Within HSE06, SrTe2 (C2/c) is found to have a theoretical least direct gap of 0.81 eV, a theoretical band gap with spin-orbit coupling of 0.65 eV and a theoretical least direct gap with spin-orbit coupling of 0.70 eV.

SrSc2(SeO3)4 (P-1) was studied in HSE06, where its theoretical least direct gap equals 5.63 eV and its theoretical band gap with spin-orbit coupling equals 5.63 eV.